DFT results

| Crystal | Symmetry | System | Theory | Remark | Result |
|---|---|---|---|---|---|
| InGa6As3Sb4 | R3m | - | PET-OMat-S (machine-learned potential) | - | Hill shear modulus 26.47 GPa; E_Hill 66.87 GPa; elastic stiffness constant C11 83.18 GPa; elastic stiffness constant C12 28.88 GPa; elastic stiffness constant C13 25.73 GPa; elastic stiffness constant C33 97.26 GPa |
| monoclinic W₂Ru₄IrPt | C2 | C2 ordered phase | PET-MAD-S 1.6 (machine-learned potential) | - | Hill shear modulus 151.7 GPa; E_Hill 383.4 GPa; maximum phonon frequency at Γ (simulation cell) 250.5 cm-1; relative energy vs. Amm2 ordering -1.195 meV per atom; isotropic Poisson ratio (VRH) 0.264; polycrystalline longitudinal elastic wave velocity vl 5.289 km s⁻¹ |
| tetragonal LiLa₂AgO₂Se₂ | P4̄m2 | - | MACE-MPA-0 (machine-learned potential) | - | Hill shear modulus 33.34 GPa; E_Hill 86.28 GPa; elastic stiffness constant C11 135.5 GPa; elastic stiffness constant C12 41.82 GPa; elastic stiffness constant C13 48.50 GPa; elastic stiffness constant C33 89.29 GPa |
| monoclinic InP₃N₄ | Cm | - | SevenNet-0 (machine-learned potential) | doubtful: it relaxed to a cell whose proportions differ from the given one's by over 8% | Hill shear modulus 30.34 GPa; E_Hill 79.80 GPa; isotropic Poisson ratio (VRH) 0.315; polycrystalline longitudinal elastic wave velocity vl 5.185 km s⁻¹; transverse acoustic velocity vT in polycrystalline form 2.693 km s⁻¹; elastic Debye temperature θD 380.8 K |
| cubic Pb₂NbIrO₆ | Fm3̄m | - | LDA | - | Hill shear modulus 36.96 GPa; E_Hill 105.0 GPa; elastic stiffness constant C11 382.7 GPa; elastic stiffness constant C12 138.4 GPa; elastic stiffness constant C44 11.55 GPa |
| orthorhombic MgHgTe₂ | Aem2 | - | SevenNet-0 (machine-learned potential) | - | Hill shear modulus 11.05 GPa; E_Hill 30.02 GPa; maximum phonon frequency at Γ (simulation cell) 247.6 cm-1; relative energy vs. I4̄2d ordering -4.053 meV per atom; isotropic Poisson ratio (VRH) 0.358; polycrystalline longitudinal elastic wave velocity vl 2.997 km s⁻¹ |
| rhombohedral CrHfCN | R3m | - | PET-OMat-S (machine-learned potential) | not the ground state | Hill shear modulus 140.1 GPa; E_Hill 347.2 GPa; elastic stiffness constant C11 432.5 GPa; elastic stiffness constant C12 146.1 GPa; elastic stiffness constant C13 116.8 GPa; elastic stiffness constant C33 379.7 GPa |
| monoclinic MgSnAs₂ | Cm | - | PET-MAD-S 1.6 (machine-learned potential) | - | Hill shear modulus 20.41 GPa; E_Hill 53.54 GPa; isotropic Poisson ratio (VRH) 0.311; polycrystalline longitudinal elastic wave velocity vl 4.135 km s⁻¹; transverse acoustic velocity vT in polycrystalline form 2.164 km s⁻¹; elastic Debye temperature θD 237.6 K |
| cubic MgW₅Se₈ | F4̄3m | - | PET-OMat-S (machine-learned potential) | - | Hill shear modulus 21.25 GPa; E_Hill 59.86 GPa; elastic stiffness constant C11 135.1 GPa; elastic stiffness constant C12 96.27 GPa; elastic stiffness constant C44 22.55 GPa; isotropic Poisson ratio (VRH) 0.409 |
| chalcopyrite ZnGeAs₂ | I4̄2d | at a pressure of 0.5 GPa | PET-OMAD-S (machine-learned potential) | - | Hill shear modulus 36.94 GPa; E_Hill 93.75 GPa; elastic stiffness constant C11 100.5 GPa; elastic stiffness constant C12 52.96 GPa; elastic stiffness constant C13 50.49 GPa; elastic stiffness constant C33 100.1 GPa |
| tetragonal Ti₂ZnRh₅ | I4/mmm | - | PET-OMAD-S (machine-learned potential) | - | Hill shear modulus 107.4 GPa; E_Hill 276.1 GPa; elastic stiffness constant C11 381.2 GPa; elastic stiffness constant C12 76.51 GPa; elastic stiffness constant C13 178.0 GPa; elastic stiffness constant C33 303.4 GPa |
| monoclinic Co₃Pd₈ | C2/m | - | SevenNet-l3i5 (machine-learned potential) | - | Hill shear modulus 62.95 GPa; E_Hill 168.8 GPa; isotropic Poisson ratio (VRH) 0.341; polycrystalline longitudinal elastic wave velocity vl 4.901 km s⁻¹; transverse acoustic velocity vT in polycrystalline form 2.409 km s⁻¹; elastic Debye temperature θD 331.7 K |
| PbO | Fm-3m | - | r²SCAN | - | Hill shear modulus 40.60 GPa; E_Hill 107.2 GPa; elastic stiffness constant C11 176.8 GPa; elastic stiffness constant C12 60.95 GPa; elastic stiffness constant C44 31.89 GPa; isotropic Poisson ratio (VRH) 0.321 |
| Eu2CN2Cl2 | C2/m | - | PBEsol | - | Hill shear modulus 19.01 GPa; E_Hill 50.54 GPa; maximum spin magnetic moment on a single atom 6.645 μ_B; isotropic Poisson ratio (VRH) 0.330; polycrystalline longitudinal elastic wave velocity vl 3.841 km s⁻¹; transverse acoustic velocity vT in polycrystalline form 1.937 km s⁻¹ |
| monoclinic Ru₂Ni | C2/m | - | SevenNet-0 (machine-learned potential) | - | Hill shear modulus 30.28 GPa; E_Hill 87.48 GPa; isotropic Poisson ratio (VRH) 0.445; polycrystalline longitudinal elastic wave velocity vl 5.231 km s⁻¹; transverse acoustic velocity vT in polycrystalline form 1.650 km s⁻¹; elastic Debye temperature θD 238.0 K |
| trigonal Fe₃CoPdIr | P3m1 | - | PET-OMat-S (machine-learned potential) | - | Hill shear modulus 33.84 GPa; E_Hill 95.12 GPa; elastic stiffness constant C11 255.1 GPa; elastic stiffness constant C12 138.6 GPa; elastic stiffness constant C13 103.0 GPa; elastic stiffness constant C33 309.4 GPa |
| tetragonal W₆PtCu | P4/mmm | - | EAM (force field) | - | Hill shear modulus 32.60 GPa; E_Hill 91.14 GPa; elastic stiffness constant C11 210.8 GPa; elastic stiffness constant C12 150.5 GPa; elastic stiffness constant C13 155.8 GPa; elastic stiffness constant C33 143.7 GPa |
| trigonal Ga₂TeSe | P3m1 | P3m1-type order, 33% pairs of dissimilar atoms | MACE-MPA-0+D3(BJ) (machine-learned potential) | - | Hill shear modulus 18.70 GPa; E_Hill 47.11 GPa; maximum phonon frequency at Γ (simulation cell) 265.8 cm-1; energy per atom referenced to the P6̄m2-ordered phase with 33% unlike pairs 3.544 meV per atom; isotropic Poisson ratio (VRH) 0.260 |
| rhombohedral PdNi₃GeSi₃ | R3 | - | SevenNet-0 (machine-learned potential) | - | Hill shear modulus 18.13 GPa; E_Hill 52.43 GPa; elastic stiffness constant C11 192.6 GPa; elastic stiffness constant C12 143.8 GPa; elastic stiffness constant C13 145.5 GPa; elastic stiffness constant C33 193.6 GPa |
| trigonal PbMn₂S₆ | P3̄1m | - | SevenNet-l3i5 (machine-learned potential) | not the ground state; doubtful: it relaxed to a cell whose proportions differ from the given one's by over 8% | Hill shear modulus 13.77 GPa; E_Hill 37.63 GPa; elastic stiffness constant C11 85.36 GPa; elastic stiffness constant C12 55.81 GPa; elastic stiffness constant C13 35.17 GPa; elastic stiffness constant C33 43.35 GPa |
| monoclinic Rh₃PtCu₄ | P2/m | - | MACE-MPA-0 (machine-learned potential) | - | Hill shear modulus 80.37 GPa; E_Hill 210.7 GPa; isotropic Poisson ratio (VRH) 0.310; polycrystalline longitudinal elastic wave velocity vl 5.000 km s⁻¹; transverse acoustic velocity vT in polycrystalline form 2.621 km s⁻¹; elastic Debye temperature θD 367.0 K |
| tetragonal Fe₂Ni₉Cu | P4/mmm | - | EAM (force field) | - | Hill shear modulus 73.70 GPa; E_Hill 192.0 GPa; elastic stiffness constant C11 211.9 GPa; elastic stiffness constant C12 136.7 GPa; elastic stiffness constant C13 137.6 GPa; elastic stiffness constant C33 208.4 GPa |
| orthorhombic NbRu₄Ge₃ | Pmmm | - | PET-MAD-S 1.6 (machine-learned potential) | - | Hill shear modulus 74.66 GPa; E_Hill 198.7 GPa; isotropic Poisson ratio (VRH) 0.331; polycrystalline longitudinal elastic wave velocity vl 5.326 km s⁻¹; transverse acoustic velocity vT in polycrystalline form 2.678 km s⁻¹; elastic Debye temperature θD 368.7 K |
| trigonal CuZnS₂ | P3m1 | - | SevenNet-l3i5 (machine-learned potential) | - | Hill shear modulus 19.07 GPa; E_Hill 52.80 GPa; elastic stiffness constant C11 101.7 GPa; elastic stiffness constant C12 65.31 GPa; elastic stiffness constant C13 58.85 GPa; elastic stiffness constant C33 117.3 GPa |
| tetragonal Y₂MnPt₉ | I4/mmm | - | PET-OMat-S (machine-learned potential) | not the ground state | Hill shear modulus 33.53 GPa; E_Hill 94.10 GPa; elastic stiffness constant C11 236.2 GPa; elastic stiffness constant C12 113.4 GPa; elastic stiffness constant C13 131.6 GPa; elastic stiffness constant C33 230.9 GPa |
| trigonal Ni₃CuAl₆ | P3m1 | - | EAM (force field) | - | Hill shear modulus 12.22 GPa; E_Hill 35.01 GPa; elastic stiffness constant C11 104.6 GPa; elastic stiffness constant C12 95.65 GPa; elastic stiffness constant C13 62.55 GPa; elastic stiffness constant C33 126.1 GPa |
| rhombohedral CdSn₃Se₄ | R3̄m | R3m-type order, 25% pairs of dissimilar atoms | MACE-MPA-0 (machine-learned potential) | - | Hill shear modulus 16.85 GPa; E_Hill 45.37 GPa; elastic stiffness constant C11 68.92 GPa; elastic stiffness constant C12 37.48 GPa; elastic stiffness constant C13 40.66 GPa; elastic stiffness constant C33 67.26 GPa |
| Ba2SiGeTe6 | P-1 | P-1 order with 100% unlike pairs | SevenNet-l3i5 (machine-learned potential) | - | Hill shear modulus 5.61 GPa; E_Hill 15.02 GPa; maximum phonon frequency at Γ (simulation cell) 330.9 cm-1; relative energy vs. P1 ordering -7.737 meV per atom; isotropic Poisson ratio (VRH) 0.339; polycrystalline longitudinal elastic wave velocity vl 2.189 km s⁻¹ |
| rhombohedral InGeP | R3m | - | PET-OMat-S (machine-learned potential) | - | Hill shear modulus 17.70 GPa; E_Hill 44.96 GPa; elastic stiffness constant C11 76.40 GPa; elastic stiffness constant C12 21.87 GPa; elastic stiffness constant C13 14.73 GPa; elastic stiffness constant C33 47.56 GPa |
| hexagonal Y₂PbC | P6₃/mmc | - | SevenNet-l3i5 (machine-learned potential) | - | Hill shear modulus 41.80 GPa; E_Hill 106.4 GPa; elastic stiffness constant C11 134.2 GPa; elastic stiffness constant C12 56.18 GPa; elastic stiffness constant C13 45.38 GPa; elastic stiffness constant C33 141.6 GPa |
| TiCo2PtSi4 | Pm | - | SevenNet-0 (machine-learned potential) | - | Hill shear modulus 23.79 GPa; E_Hill 67.89 GPa; isotropic Poisson ratio (VRH) 0.427; polycrystalline longitudinal elastic wave velocity vl 5.086 km s⁻¹; transverse acoustic velocity vT in polycrystalline form 1.818 km s⁻¹; elastic Debye temperature θD 257.4 K |
| tetragonal Pb₅MgSe₃S₃ | P4/mmm | - | PET-MAD-S 1.6 (machine-learned potential) | - | Hill shear modulus 21.10 GPa; E_Hill 55.36 GPa; elastic stiffness constant C11 86.44 GPa; elastic stiffness constant C12 52.16 GPa; elastic stiffness constant C13 16.12 GPa; elastic stiffness constant C33 101.4 GPa |